At the HSEsol level, RhSbSe (space group P213) shows a mean atomic volume of 19.2 Å3/atom. At the a learned potential, harmonic, on a structure that the potential relaxed and DFT didn't level, BaSrO₂ (space group P6₃/mmc) shows a wavenumber of the lowest-lying q = 0 optical phonon computed with an ML potential (negative for an unstable mode) of 67 1/cm, a highest zone-centre mode wavenumber from an ML force field neglecting LO/TO splitting of 460 1/cm, a lowest vibrational wavenumber among modes that double the unit cell (machine-learned force field, negative when imaginary) of 35 1/cm, a largest imaginary phonon frequency from a machine-learning potential (given as negative, 0 if none) of 0 1/cm, a highest phonon wavenumber calculated with a machine-learning force field of 476 1/cm and a ⟨ωph⟩ (ML potential) of 206 1/cm. According to the free ion's multiplets, EuB2O3F2 (space group P321) has a free-ion μ_eff of the f ion at room temperature of 7.9 μB. At the PBEsol+DMFT at 600 K with a fixed double counting, paramagnetic level, MoMnSi (space group Cmcm) (double counting: fixed, kelvin: 600) shows a DMFT spectral gap in the paramagnetic state of 0.0 eV, a DMFT mass enhancement of 1.9, a DMFT Sommerfeld coefficient per mole of formula units of 16.0 mJ/(mol K²), a largest screened local moment along one axis from paramagnetic DMFT of 1.0 μB and a maximum instantaneous local moment along a single axis (DMFT) of 2.16 μB.